copper iron oxide CuFeO3 (space group C2/m) by r²SCAN+U (remark: the magnetic order is undecided) -> magnetic moment 0.0 μB per atom
ordered Mg0.25Zn0.75Te (space group I-42m) by HSEsol -> magnetic moment 0.0 μB per atom
magnesium molybdenum oxide Mg3MoO6 (space group R3) by vdW-DF-cx -> magnetic moment 0.0 μB per atom
scandium hafnium nitride Sc2HfN (space group Immm) by r²SCAN -> magnetic moment 0.0 μB per atom
Br1 Nd1 S1 (space group P2_1/c) by r²SCAN+rVV10 (remark: 4f moments left out) -> magnetic moment 0.0 μB per atom
Ca1 La3 O4 Se3 (space group Amm2) by r²SCAN -> magnetic moment 0.0 μB per atom
yttrium nickel indium germanide Y2NiInGe5 (space group Amm2) by r²SCAN -> magnetic moment 0.0 μB per atom
calcium gallium oxide Ca3Ga4O9 (space group Cmm2) by HSE -> magnetic moment 0.0 μB per atom
NdNi2Sb2 (space group I4/mmm) by r²SCAN (remark: 4f moments left out) -> magnetic moment 0.0 μB per atom
D03-ordered Fe3Al by r²SCAN -> magnetic moment 1.9 μB per atom; vs observed: saturation moment per atom = 1.3 μB
intermetallic MoRu6Ga5 (space group Cmmm) by r²SCAN -> magnetic moment 0.0 μB per atom
Ge1 Se2 Sr1 (space group Pmc2_1) by r²SCAN+rVV10 -> magnetic moment 0.0 μB per atom